Computed values

At the r2SCAN0 level, Ca6ZrO8 (Fm-3m) shows an E_f of -3.3 eV per atom. At the r²SCAN level, Ga₂Co₃Mn₃ (R3m) shows an E_f of -0.3 eV per atom. According to r2SCAN+U, Ni₇O₈ (Fm3̄m) has an E_f of -1.2 eV per atom. According to r²SCAN, TaNaN₂ (R3̄m) has an E_f of -1.1 eV per atom. According to HSE, double perovskite NiSr₂TeO₆ (C2/m) has an E_f of -2.1 eV per atom. According to r²SCAN, VGaZn₂N₄ (I4̄) has an E_f of -0.6 eV per atom. According to HSEsol, Mg8Cd8Te8Se7S (P1) has an E_f of -0.9 eV per atom. According to r²SCAN, LiRbSe₂O₇ (P1̄) has an E_f of -1.2 eV per atom. At the r²SCAN level, Ag₂CaGe₂ (I4/mmm) shows an E_f of -0.3 eV per atom. According to optB88-vdW, SnTe2 (P-3m1) has an E_f of -0.1 eV per atom. At the r2SCAN+rVV10 level, AuLaSrS₃ (Cmcm) shows an E_f of -1.8 eV per atom. According to r²SCAN, BaRh2P2 (I4/mmm) has an E_f of -1.1 eV per atom.